First-principles data

Compound; Symmetry; Case; Functional; Remark; Result
(10-10)-oriented HfZr2C3 surface; P-3m1; 5.7 Å slab; TM; -; WF 3.80 eV
(10-10)-oriented ordered YPt2In0.5Al0.5 surface; P-3m1; 3.8 Å slab; HSE06; doubtful: it includes the strain energy of another functional's geometry; γ_surf 1.83 J/m²
InGa2N2As; Imm2; (100) surface, 3.4 Å film; r²SCAN; -; "mean nearest-neighbour (NN) spacing 1.963 Å; z_max − z_min of the slab's atomic positions 5.727 Å; minimum nearest-neighbour distance 1.833 Å"
(11-20)-oriented Hf4BiAsP2 surface; P-6m2; 7.5 Å slab; HISS; -; WF 4.11 eV
barium cuprate; P3_121; neutral point defect V(Ba), periodic cell with 36 atoms; r2SCAN+D3(BJ)-ATM; -; DOS near E_F (about ±0.4 eV) 0.500 states/eV per atom
(100)-oriented ordered In0.6Al0.4P0.8As0.2 surface; C2; 18.2 Å slab; r2SCAN+D3(BJ); -; CBM depth below vacuum 3.93 eV
(001)-oriented Co4Ni surface; Immm; 18.3 Å slab; GGA-PBEsol; -; "mean nearest-neighbour (NN) spacing 2.401 Å; z_max − z_min of the slab's atomic positions 16.89 Å; minimum nearest-neighbour distance 2.348 Å"
Pt3Al; Pm-3m; point defect Sn(Al), 1 in every 8 substituted; mBEEF; doubtful: it includes the strain energy of another functional's geometry; energy of substitution 1.76 eV
Nb3W4; R-3m; neutral point defect W(Nb) (next to 4 Nb and 4 W), periodic cell with 28 atoms; r²SCAN; -; DOS near E_F (about ±0.4 eV) 0.530 states/eV per atom
(001)-oriented NiSbTe surface; P2_13; 12.5 Å slab; r²SCAN; -; "mean nearest-neighbour (NN) spacing 2.562 Å; z_max − z_min of the slab's atomic positions 11.17 Å; minimum nearest-neighbour distance 2.524 Å"
Ti2NbGe6; -; (001) film, about 14 Å thick ({0001} on the underlying hexagonal axes), with Zr for the outermost Ti; r²SCAN; -; DOS near E_F (about ±0.2 eV) 0.475 states/eV per atom
(001)-oriented Ti3MoPt surface; Cmcm; 4.4 Å slab; r²SCAN; -; "mean nearest-neighbour (NN) spacing 2.518 Å; z_max − z_min of the slab's atomic positions 2.085 Å; minimum nearest-neighbour distance 2.502 Å"
NbCrW2Os12; P3m1; -; MACE-MPA-0 (machine-learned potential); -; average volume per atom 14.7 Å3/atom
LaNi2Ga; R-3m; Fe substituting for Ni, 1 in 16; r²SCAN; -; "lattice parameter along the a axis 4.173 Å; unit-cell parameter c 14.50 Å; average distance from the dopant site to its 10 nearest neighbors 2.713 Å; relative change in volume per atom 0.054 %"
Ti3FeAl3Si2; P31m; Ga substituting for Si, 1 in 6; HSE06; doubtful: the cell isn't fully relaxed; energy of substitution 0.24 eV
ordered ZnSe0.6Te0.4; R3m; neutral point defect Te(i), periodic cell with 40 atoms; M05; -; "calculated max. energy gap near E_F 2.541 eV; calculated E_LUMO − E_HOMO 2.541 eV"
CaPd4In2; -; (100) film, around 12 Å in thickness, indices relative to the ordered structure's axes, outermost Ca exchanged for Ba; HSEsol; -; WF 3.29 eV
(11-20)-oriented NiAuSnSb surface; P3m1; 10.3 Å slab; HISS+SOC; -; DOS near E_F (about ±0.2 eV) 0.346 states/eV per atom
(101)-oriented Co4PdAl5 surface; P4/mmm; 8.3 Å slab; HSE06; -; magnetic moment per atom 0.49 μB per atom
NiAs-type aluminum monophosphide; P6_3/mmc; neutral point defect V(P), periodic cell with 48 atoms; v2-sregTM; -; DOS near E_F (about ±0.4 eV) 0.125 states/eV per atom
ordered HfS0.25Se1.5Te0.25; P3m1; point defect I(Se) (site 6 of 6), 1 in every 24 substituted; HSE06+D3(BJ); doubtful: it includes the strain energy of another functional's geometry; energy of substitution 0.61 eV
Lu3TlC; Pm-3m; Sr substituting for Lu, 1 in 24; optB88-vdW; -; DOS near E_F (about ±0.4 eV) 0.471 states/eV per atom
Bi2AsS; R-3m; (11-20) surface, 4.0 Å film; GGA-PBEsol; -; DOS near E_F (about ±0.2 eV) 0.357 states/eV per atom
(110)-oriented MnFe3Ni surface; I4mm; 9.8 Å slab; r²SCAN; -; "mean nearest-neighbour (NN) spacing 2.426 Å; z_max − z_min of the slab's atomic positions 8.201 Å; minimum nearest-neighbour distance 2.350 Å"
W4B3; C2/m; -; HSE06; doubtful: it includes the strain energy of another functional's geometry; E_form -0.22 eV atom⁻¹
ditin trioxide; -; point defect Sb(Sn) (6-fold site) in a sheet, 1 in every 12 substituted; r2SCAN+D3(BJ)-ATM; doubtful; valence band maximum below the vacuum level 4.35 eV
SrNiSn2Pb; Imm2; -; r²SCAN; -; calculated electronic band gap 0.00 eV
Sc2Au3In; P-3m1; (10-10) surface, 12.3 Å film; r²SCAN; -; DOS near E_F (about ±0.2 eV) 0.515 states/eV per atom
Ti5Se4; I4/m; (110) surface, 20.3 Å film; r2SCAN+SOC; -; DOS near E_F (about ±0.2 eV) 0.670 states/eV per atom
alpha-Sr2VO4; I4/mmm; Pt substituting for V, 1 in 5; r²SCAN; -; "lattice parameter along the a axis 3.831 Å; unit-cell parameter c 12.66 Å; average distance from the dopant site to its 6 nearest neighbors 1.998 Å; relative change in volume per atom 1.569 %"
(100)-oriented UPS surface; P4/nmm; 9.3 Å slab; GGA-PBEsol; -; WF 3.59 eV
ordered Hf0.5Zr0.5Ge; R-3m; -; HSE06; -; DOS near E_F (about ±0.4 eV) 0.188 states/eV per atom